crystal; space group; system; functional; result; observed
Cu₃In₂Bi; #38; pressure: 5 GPa; PET-MAD-S 1.6 (machine-learned potential); volume 18.1 Å^3/atom; -
wurtzite BeO; #186; -; DFT-PBEsol; "density 3.014 g/cc; average nearest-neighbor distance 1.646 Å; length of lattice vector a 2.696 Å; c-axis lattice parameter 4.378 Å; min. NN distance for Be 1.646 Å"; density = 3.01 g/cm³ (theoretical density), a = 2.7, c = 4.39 Å (hexagonal)